bare Cu(111) slab, surface Cu atom (bonded to 9 Cu, and to Br of the adsorbate; level with the adsorbate-free surface's top heavy atom; one of 10 alike) beside reacted GeBr4 (split into Br2Ge (on Cu) and 2 × Br (on Cu)), at a coverage of 1.14/nm² by r²SCAN ΔSCF on r²SCAN+rVV10 geometries (remark: its lab check passed, but had no case like this; other products may be lower) => BE(Cu 2p3/2) relative to the Fermi edge with single-line experimental calibration 932.63 eV, Cu 2p3/2 chemical shift referenced to the substrate's own Cu 2p3/2 line -0.18 eV, initial-state part of BE(Cu 2p3/2) − BE(substrate Cu 2p3/2) -0.34 eV, Cu 2p3/2 final-state shift vs. the substrate line 0.16 eV